ScPtTe4 [P-3m1], element: Te
functional: r2SCAN, with a core hole
average Te 3d5/2 binding energy (core-hole method): 572.08 eV
site-to-site spread in Te 3d5/2 binding energy (max − min): 1.29 eV

LuPt2Te6 [P-3m1], element: Te
functional: r2SCAN, with a core hole
average Te 3d5/2 binding energy (core-hole method): 572.41 eV
site-to-site spread in Te 3d5/2 binding energy (max − min): 1.55 eV